DFT results

CH₂CH₂OH adsorbed on the Ir(111) surface was studied in rev-vdW-DF2, where its nearest surface Ir distance from adsorbate C equals 2.13 Å, its nearest surface Ir distance from adsorbate O equals 2.22 Å, its intramolecular C–H bond length of the adsorbed species equals 1.10 Å, its internal C-C bond length of the adsorbate equals 1.51 Å, its intramolecular C–O bond length of the adsorbed species equals 1.47 Å and its intramolecular O–H bond length of the adsorbed species equals 0.98 Å.
a single Pd adatom on the Pd(111) surface was studied in transition-state theory on PBEsol (remark: the same calculation in r2SCAN+rVV10 missed its lab check on barriers), where its per-path rate constant for hopping in the lowest-barrier direction at 25 °C equals 9e+09 s⁻¹, its per-path rate constant for hopping in the lowest-barrier direction at 100 °C equals 2.7e+10 s⁻¹ and its per-path rate constant for hopping in the lowest-barrier direction at 250 °C equals 9.2e+10 s⁻¹.
The metal with the most spin at an O vacancy (charge +1) in amorphous Ga-Zn-O with Ga:Zn = 1:5 was studied in LAK on r2SCAN geometries (remark: not checked against measurements; a learned potential made the glass; the isotropic part lacks core polarization; such forms are almost never the stable ones; some sites may ionize in a larger cell), where its isotropic ⁶⁷Zn hyperfine coupling (mean over 14 sites where that is Zn) equals 287 MHz, its isotropic ⁶⁷Zn hyperfine coupling (lowest of 14 sites where that is Zn) equals 130 MHz, its isotropic ⁶⁷Zn hyperfine coupling (highest of 14 sites where that is Zn) equals 556 MHz and its scatter (1σ) of the isotropic ⁶⁷Zn hyperfine coupling (over 14 sites where that is Zn) equals 116 MHz.
Within LAK on r2SCAN geometries, an O atom (bonded to 2 In and 1 Ga; 2.54 Å from the defect) at an O vacancy holding one H (charge +1; as H on metal; the missing O was bonded to 3 In and 1 Zn; nearest metals In at 2.1 Å, In at 2.1 Å, In at 2.5 Å, Zn at 2.7 Å and Ga at 3.1 Å) in a-InGaZnO₄ model prepared by cooling at 3 K/ps (remark: such values missed their lab check; a learned potential made the glass) is found to have a ¹⁷O quadrupole coupling constant (C_Q) of 5.10 MHz.
Within optB88-vdW//rev-vdW-DF2, Mo(NH)Cl₄* dissociation to MoCl₄* + NH* on β-Mo₂N(001) (Mo/N termination) (remark: this method puts whole depositions too far uphill) is found to have a reaction energy E_rxn, non-interacting separate adsorbates of -0.65 eV.
Within DFT (r2SCAN), In(Cu) in copper (Cu) (Fm3̄m, No. 225) (periodic simulation cell of 108 sites) is found to have a Bader charge on In of 0.43 e, a minimum In-Cu distance of 2.61 Å, a distance of the indium atom from its nominal lattice position of 0.00 Å, an In coordination number (CN) of 12, a trace of the relaxation volume tensor of 9.8 Å3 and an isotropic elastic dipole P_iso of 10.0 eV.
A surface W atom (bonded to 10 W, and to O of the adsorbate; level with the adsorbate-free surface's top heavy atom; one of 4 alike) beside reacted H2O2 (split into 2 × OH (on W)) on pristine tungsten (110) substrate (0.88 nm⁻² coverage) was studied in PBEsol ΔSCF on r2SCAN+rVV10 geometries (remark: its lab check passed, but had no case like this; other products may be lower), where its W 4f7/2 core-level binding energy (CLBE, Fermi-level reference, aligned to one measured peak) equals 31.29 eV and its XPS chemical shift of W 4f7/2 from the substrate component equals -0.10 eV.
Within r2SCAN+rVV10, the etch step (*Ge)2GeF2 + H2O(g) → (*Ge)GeF2(OH) + *GeH (H2O breaking the Ge-Ge back bond; once the site has reacted with 1 HF) on Ge(100)(2×1) with two H atoms per dimer (one on each Ge) (periodic slab with a lateral area of 1.28 nm²) is found to have a change in surface-normal dipole per cell at the TS vs. the pre-reaction surface (outward positive) of 0.02 e Å, a Hirshfeld charge on the reacting O atom at the transition state of -0.18 e, a Hirshfeld charge on the reacting H atom at the transition state of 0.04 e and a change in outward dipole moment per cell from the initial surface to the adsorbed products of -0.05 e Å.
HF adsorbed on hydroxylated bixbyite In2O3(111), with 3.4 bridging OH per nm² (coverage 0.56 per nm², intact) was studied in r2SCAN+rVV10 (remark: at best metastable, as a reacted form is lower in r2SCAN+rVV10), where its total Bader charge summed over the adsorbate atoms, net of nuclear charge equals -0.11 e and its vacuum level shift upon adsorption equals 0.40 eV.
An In atom (bonded to 5 O; 3.30 Å from the defect) at an O vacancy holding two H (charge +2; as one H on metal and a hydroxyl; the missing O was bonded to 3 In and 1 Zn; nearest metals Zn at 1.8 Å, In at 2.1 Å, In at 2.4 Å, In at 2.4 Å and Ga at 3.8 Å) in amorphous 2:1:1 indium-gallium-zinc oxide was studied in DFT (r2SCAN) (remark: such values missed their lab check, which had only other elements; a learned potential made the glass), where its C_Q(¹¹⁵In) equals 194 MHz and its EFG tensor asymmetry equals 0.33.
the gas-phase dissociative electron attachment e⁻ + SnF4(SMe2) → SnF3(SMe2)⁻ (as loosely held pieces) + F was studied in B2GP-PLYP-D3(BJ)//ωB97X-D3(BJ) (remark: not checked against measurements), where its 0 K thermochemical threshold energy equals 0.93 eV.
Within B2GP-PLYP-D3(BJ)//ωB97X-D3(BJ), the OH⁻ + InH(OH) fragmentation channel in DEA to gaseous InH(OH)₂ (remark: not checked against measurements) is found to have a 0 K thermochemical threshold energy of 1.99 eV.
Within a collision-limit estimate on ωB97M(2)//PBE0-D3(BJ), the gas-phase reaction Fe(PF3)5 → Fe(PF3)4 + PF3 (remark: not checked against measurements; far from the other functionals) is found to have an upper-limit estimate of log10(k_∞ / s⁻¹) at T = 200 °C of -12.4, an upper-limit estimate of log10(k_∞ / s⁻¹) at T = 300 °C of -6.6 and an upper-limit estimate of log10(k_∞ / s⁻¹) at T = 400 °C of -2.5.
an isolated pair of neutral As and Au atoms (lowest electronic state found, head-on collision, by centre-of-mass energy) was studied in scalar-relativistic Hartree-Fock (remark: not checked against measurements), where its r_min(E = 1 eV) equals 1.999 Å, its r_min(E = 3 eV) equals 1.865 Å, its r_min(E = 10 eV) equals 1.654 Å, its r_min(E = 30 eV) equals 1.426 Å, its r_min(E = 100 eV) equals 1.165 Å and its r_min(E = 300 eV) equals 0.929 Å.
Within r2SCAN+rVV10, one N2 molecule in densified amorphous SiO2 (at one cell's bottleneck, in a ring of 9 Si and 9 O atoms, centred 2.12 Å from the nearest atom of the undisturbed glass, closest contact N to O 2.42 Å) (remark: the glass is a bond-switching model) is found to have a diffusion jump length λ of 8.3 Å, a Δr_max of the glass atoms (initial to final state of the jump) of 0.6 Å, an E_m of that single hop from its higher-energy site (coarser settings) of 0.92 eV and a hopping barrier for that one jump from its deeper minimum, using coarser settings of 1.92 eV.
Within r2SCAN with HSE06 band edges, C(F) in rhombohedral aluminium fluoride (growth conditions chosen to minimise the dopant's formation energy, chemical potentials of 0 eV (C) and -5.04 eV (F) referenced to the elements) (remark: an unsure finite-size correction; not checked against measurements) is found to have a formation energy at the VBM for charge state +3 of -5.17 eV, a formation energy at the VBM for charge state +2 of -2.18 eV and a formation energy at the VBM for charge state -3 of 32.70 eV.